Compound  Symmetry  Theory  Gap slope with pressure [meV/GPa]  Computed gap slope with log volume [eV]  Computed least direct gap slope with log volume [eV]  Hydrostatic bulk modulus [GPa]
Tl2S5  No. 19  r2SCAN+rVV10  -50.5  0.99  0.84  19.7